First-principles data

crystal	space group	system	functional	result
Li2MnBr4	Cmmm	Se substituting for Br (5-fold site), 1 in 16	MS-PBEl	net spin magnetisation per cell 19 μB; largest atomic spin magnetic moment 4.524 μB
TiSnGe2O8	Immm, #71	-	HSE06	average distance from Ti to its 6 nearest neighbors 1.957 Å